Computed values

the gas-phase reaction Ru(Me-amd)2 + H2O → Ru(OH)(Me-amd) + HMe-amd, Me-amd: N,N'-dimethylacetamidinato | PBE0-D3(BJ) (remark: not checked against measurements; the saddle lies below the separated products; the barrier from the reactants' complex may be much higher) | ΔH‡ (298 K), one step, relative to separated reactants 15.4 kJ/mol | activation entropy at 298 K and 1 bar for a single step, relative to separated reactants -157 J/(mol K)
gas-phase ligand exchange via proton transfer Zn(C₂H₅)₂ + HN(CH₃)₂ → Zn(N(CH₃)₂)(C₂H₅) + C₂H₆ | ωB97M-V//ωB97X-D3(BJ) (remark: this method missed its lab check on activation energies) | enthalpy barrier at 298 K with respect to the free reactants on the singlet potential energy surface 92.2 kJ/mol
gas-phase reaction InH2(OEt) → InH + EtOH | r2SCAN-D4//PBE0-D3(BJ) (remark: not checked against measurements) | enthalpy of activation at 298 K (one step) 162.4 kJ/mol
the gas-phase reaction Se(OiPr)2 → SeH(OiPr) + Me2CO | CCSD(T)//PBE0-D3(BJ) (remark: not checked against measurements) | enthalpy of activation at 298 K (one step) 227.7 kJ/mol
gas-phase reaction Sc(Me-amd)3 → Sc(CH3NC(CH2)NCH3)(Me-amd) + HMe-amd, HMe-amd: N,N'-dimethylacetamidine, Me-amd: N,N'-dimethylacetamidinate | rev-vdW-DF2//PBE0-D3(BJ) (remark: the same calculation in ωB97M-V missed its lab check on main-group barriers; the saddle lies below the separated products) | activation enthalpy at 298 K (one step) 143.1 kJ/mol
gas-phase reaction TeH(OMe) → Te + MeOH | r2SCAN-D4//PBE0-D3(BJ) (remark: not checked against measurements; the products need a change of spin) | enthalpy of activation at 298 K (one step) 147.9 kJ/mol
the gas-phase ligand exchange GeCl4 + SiH2Cl2 → GeHCl3 + SiHCl3 | ωB97M-V//ωB97X-D3(BJ) (remark: not checked against measurements) | enthalpy barrier at 298 K with respect to the free reactants on the singlet potential energy surface 167.7 kJ/mol
gas-phase reaction AlH2(N(CH3)2) → AlH3 + CH3NCH2 | ωB97M(2)//PBE0-D3(BJ) (remark: the same calculation in ωB97M-V missed its lab check on main-group barriers; the saddle lies below the separated products) | activation enthalpy at 298 K (one step) 165.0 kJ/mol
gas-phase formation of SiH(CH₃)₂(NHNH₂) and CH₄ from SiH(CH₃)₃ and N₂H₄ by protonolysis | PBE0-D3(BJ)//ωB97X-D3(BJ) (remark: the same calculation in ωB97M-V missed its lab check on activation energies) | enthalpy barrier at 298 K with respect to the free reactants on the singlet potential energy surface 181.8 kJ/mol
gas-phase reaction TaH(OMe)4 → Ta(OMe)3 + MeOH | ωB97M(2)//PBE0-D3(BJ) (remark: not checked against measurements; the saddle lies below the separated products) | enthalpy of activation at 298 K (one step) 230.8 kJ/mol
the gas-phase silylation Al(CH3)2Cl + SiH2Cl2 → Al(SiHCl2)(CH3)Cl + CH4 | r2SCAN-D4//ωB97X-D3(BJ) (remark: not checked against measurements) | enthalpy barrier at 298 K with respect to the free reactants on the singlet potential energy surface 114.3 kJ/mol
homogeneous gas reaction VOCl₃ + H₂ → VH(OH)Cl₃ (addition route) | PBE0-D3(BJ)//ωB97X-D3(BJ) (remark: not checked against measurements) | enthalpy barrier at 298 K with respect to the free reactants on the singlet potential energy surface 181.1 kJ/mol
homogeneous gas reaction RuOF₄ + H₂O → Ru(OH)₂F₄ (addition route) | ωB97M-V//ωB97X-D3(BJ) (remark: not checked against measurements; spin-contaminated) | TS enthalpy relative to isolated reactants (triplet surface, T = 298 K) 109.1 kJ/mol
gas-phase formation of Hf(CH₃O)Cl₃ and HCl from HfCl₄ and CH₃OH by protonolysis | PBE0-D3(BJ)//ωB97X-D3(BJ) (remark: the same calculation in ωB97M-V missed its lab check on activation energies; the saddle lies below the separated products) | enthalpy barrier at 298 K with respect to the free reactants on the singlet potential energy surface -4.2 kJ/mol
the gas-phase reaction Ge(NMe2)4 + NH3 → Ge(NH2)(NMe2)3 + HNMe2 | PBE0-D3(BJ) (remark: not checked against measurements; the barrier from the reactants' complex may be much higher) | ΔH‡ (298 K), one step, relative to separated reactants 111.1 kJ/mol | activation entropy at 298 K and 1 bar for a single step, relative to separated reactants -150 J/(mol K)
gas-phase ligand exchange between SiBr₄ and AlCl₃ to form SiBr₃Cl and AlBrCl₂ | PBE0-D3(BJ)//ωB97X-D3(BJ) (remark: not checked against measurements) | enthalpy barrier at 298 K with respect to the free reactants on the singlet potential energy surface 47.3 kJ/mol
gas-phase reaction cyclo[CH(SiH3)CHCHCHCH] → cyclo[C(SiH2)CHCHCHCH] + H2 | CCSD(T)//PBE0-D3(BJ) (remark: the same calculation in ωB97M-V missed its lab check on main-group barriers) | activation enthalpy at 298 K (one step) 314.6 kJ/mol
gas-phase reaction Rh(EtCp)(cod) → Rh(CH3)(cod) + cyclo[C(CH2)CHCHCHCH], cod: 1,5-cyclooctadiene | ωB97M-V//PBE0-D3(BJ) (remark: this method missed its lab check on main-group barriers; the saddle lies below the separated products; a bond opens before this saddle, over an unknown barrier) | activation enthalpy at 298 K (one step) 282.9 kJ/mol
gas-phase ligand exchange between SiHCl₃ and BH₃ to form SiH₂Cl₂ and BH₂Cl | PBE0-D3(BJ)//ωB97X-D3(BJ) (remark: not checked against measurements) | enthalpy barrier at 298 K with respect to the free reactants on the singlet potential energy surface 29.0 kJ/mol
gas-phase reaction RuF5 + H2 → RuHF4 + HF | PBE0-D3(BJ) (remark: not checked against measurements; oxidative addition wasn't searched) | ΔH‡ (298 K), one step, relative to separated reactants 37.6 kJ/mol | activation entropy at 298 K and 1 bar for a single step, relative to separated reactants -117 J/(mol K)
gas-phase reaction Al(iPr)3 + HF → Al(iPr)2F + C3H8 | ωB97M-V//PBE0-D3(BJ) (remark: not checked against measurements; the reactants first form a complex; the barrier from the reactants' complex may be much higher) | ΔH‡ (298 K), one step, relative to separated reactants -29.8 kJ/mol | GTS − ΣG(separated reactants) at 298 K and 1 bar, one step 18 kJ/mol | GTS − ΣG(separated reactants) at 500 K and 1 bar, one step 49 kJ/mol | GTS − ΣG(separated reactants) at 700 K and 1 bar, one step 81 kJ/mol
gas-phase reaction Zr(OEt)4 + H2S → Zr(OEt)3(SH) + EtOH | ωB97M-V//PBE0-D3(BJ) (remark: not checked against measurements; the saddle lies below the separated products; the barrier from the reactants' complex may be much higher) | ΔH‡ (298 K), one step, relative to separated reactants 11.0 kJ/mol | GTS − ΣG(separated reactants) at 298 K and 1 bar, one step 59 kJ/mol | GTS − ΣG(separated reactants) at 500 K and 1 bar, one step 91 kJ/mol | GTS − ΣG(separated reactants) at 700 K and 1 bar, one step 123 kJ/mol
gas-phase reaction VCp2 + NH3 → VCp(NH2) + CpH | ωB97M-V//PBE0-D3(BJ) (remark: not checked against measurements; the saddle lies below the separated products; the barrier from the reactants' complex may be much higher) | ΔH‡ (298 K), one step, relative to separated reactants 165.7 kJ/mol | GTS − ΣG(separated reactants) at 298 K and 1 bar, one step 201 kJ/mol | GTS − ΣG(separated reactants) at 500 K and 1 bar, one step 226 kJ/mol | GTS − ΣG(separated reactants) at 700 K and 1 bar, one step 251 kJ/mol
gas-phase reaction AsH2(NHMe) → AsH + MeNH2 | ωB97M-V//PBE0-D3(BJ) (remark: not checked against measurements; the products need a change of spin) | enthalpy of activation at 298 K (one step) 190.5 kJ/mol | single-step Gibbs free energy barrier at 298 K and 1 bar 190 kJ/mol | single-step Gibbs free energy barrier at 500 K and 1 bar 190 kJ/mol | single-step Gibbs free energy barrier at 700 K and 1 bar 191 kJ/mol